MgPo [F$\bar{4}$3m], (110) surface; band alignment in G0W0 (on r2SCAN's bands); depth of the G0W0 quasiparticle conduction band edge below the vacuum level: 4.03 eV; E$_{v}$(rutile TiO$_{2}$) − E$_{v}$ at the G0W0 level: -1.58 eV; minimum band offset relative to rutile TiO$_{2}$ (G0W0): -1.58 eV; CBO vs rutile TiO$_{2}$ (G0W0, most stable facet): 0.76 eV